When the point defect Ta$_{\mathrm{Si}}$ in diamond cubic silicon (Fd$\bar{3}$m, No. 227) (M$_{tot}$ = 1 μ_B at q = 0, M$_{tot}$ = 2 μ_B at q = -1) is calculated with DD-r²SCAN (remark: such barriers missed their lab check, and real ones can be far lower), the classical capture barrier from the configuration-coordinate curves (electron capture at charge 0) is 1.32 eV and the Marcus capture barrier (electron capture at charge 0) is 1.20 eV.
When an isolated In⁰–Au⁰ atom pair (lowest electronic state identified) is calculated with scalar-relativistic r²SCAN, the energy of the next electron configuration found above the lowest (0.45 Å apart) is 0.60 eV, the energy of the next electron configuration found above the lowest (0.7 Å apart) is 0.94 eV, the energy of the next electron configuration found above the lowest (1.3 Å apart) is 0.20 eV, the energy of the next electron configuration found above the lowest (1.4 Å apart) is 0.55 eV, the energy of the next electron configuration found above the lowest (1.5 Å apart) is 0.19 eV and the energy of the next electron configuration found above the lowest (1.6 Å apart) is 0.68 eV.
We ran ωB97M-V//ωB97X-D3(BJ) on gaseous HfEtCl2 (name: dichloro(ethyl)hafnium) (remark: not checked against measurements) and found that its vertical ionization energy is 7.53 eV, its adiabatic ionization energy (the cation is rearranged) is 6.70 eV, its vertical electron affinity is 0.99 eV, its adiabatic electron affinity is 1.05 eV and its anion vertical detachment energy is 1.14 eV.
We ran r2SCAN on an O atom (bonded to 4 In at 2.08 to 2.29 Å) in amorphous 10:1:1 indium-gallium-zinc oxide (melt-quench model no. 4, without defects) (remark: such values missed their lab check; a learned potential made the glass) and found that its quadrupole coupling C_Q of ¹⁷O is 2.84 MHz and its field-gradient asymmetry η is 0.67.
We ran PBEsol on r²SCAN+rVV10 geometries on a shorted capacitor of polar (Pca21) Hf0.5Zr0.5O2 (001) between W(110) electrodes (8 cation planes thick, ordered alloy, bcc W strained to fit the film, abrupt single-domain model, polarization counted from cubic fluorite, with 1/2 H added for each outermost cation at its top interface, polarized away from the top interface) (remark: the same calculation in HSE06 missed its lab check) and found that its electron barrier (interface that the polarization points away from) is 1.57 eV, its electron barrier (interface that the polarization points toward) is 1.63 eV, its hole barrier (interface that the polarization points away from) is 2.48 eV and its hole barrier (interface that the polarization points toward) is 2.42 eV.
When F on C's site in C (Fd-3m) (charge +2, 1 unpaired electron) is calculated with HSE06 (remark: from a small supercell, whose images affect the defect strongly), the distance from F to C (the nearest C) is 1.48 Å, the stretching force constant between F and C (the nearest C) is 2.2 eV/Å², the distance from F to C (the 2nd to 3rd nearest C) is 1.91 Å, the stretching force constant between F and C (the 2nd to 3rd nearest C) is 0.0 eV/Å², the distance from F to C (the 4th nearest C) is 1.92 Å and the stretching force constant between F and C (the 4th nearest C) is -1.8 eV/Å².
When dissociation of adsorbed SiClI into SiCl* and I* on Si-terminated NiSi$_{2}$(111) is calculated with rev-vdW-DF2 (remark: not checked against measurements), the reaction energy (each species adsorbed separately) is -0.21 eV.
We ran ωB97M-V/C-PCM//B3LYP-D4 on Ti–N bond cleavage in Ti(OH)$_{3}$-NHTi(OH)$_{3}$ (a cluster model of an oxidized titanium nitride surface) by HBr in aqueous solution (via initial addition of the incoming ligand to the metal, 1 M etchant as a preformed complex, 3 added explicit waters) (remark: this method missed its lab check; the change with temperature is unreliable; the metal has fewer neighbors than in many solids, so may react far more easily than its film; the metal may hold too few waters; ωB97M-V's barriers on metals are below measured ones; forms with a further bridge, which can be much lower, were left out) and found that its log10 of the Eyring rate per bond in s⁻¹ (80 °C, 1 mol/L of preassociated etchant) is 7.8.